First-principles data

GGA-PBEsol predicts that Ni₂HfLa in Amm2, no. 38 has a lowest optical phonon frequency at Γ (imaginary shown as negative) of 81.71 1/cm. PET-MAD-S 1.6 (machine-learned potential) gives ZnAuLaSb₂ in P3m1, no. 156 a lowest optical phonon frequency at Γ (imaginary shown as negative) of 51.56 1/cm. r²SCAN predicts that GaAlS₅ in I-4, no. 82 has a lowest optical phonon frequency at Γ (imaginary shown as negative) of -69.94 1/cm, an average high-frequency dielectric constant of 7.422, a long-wavelength refractive index n∞ averaged over polarisation directions of 2.724 and a birefringence (ne − no) of -0.638. EAM (force field) predicts that TaPt8 in I4/mmm (+0.8% uniaxial strain along [100]) has a lowest optical phonon frequency at Γ (imaginary shown as negative) of 74.29 1/cm. r²SCAN gives cinnabar HgTe (+2.4% [11-20]/[0001] shear strain) a lowest optical phonon frequency at Γ (imaginary shown as negative) of 20.64 1/cm. PET-MAD-S 1.6 (machine-learned potential) gives BiRb₄AsSb₄ in Fmm2, no. 42 (remark: doubtful: it relaxed to a cell whose proportions differ from the given one's by over 8%) a lowest optical phonon frequency at Γ (imaginary shown as negative) of 19.57 1/cm. GGA-PBEsol gives Rh2Cu3 in R-3m a lowest optical phonon frequency at Γ (imaginary shown as negative) of 72.60 1/cm. rVV10 predicts that ZrTe₂ in R-3m, no. 166 has a lowest optical phonon frequency at Γ (imaginary shown as negative) of 19.93 1/cm.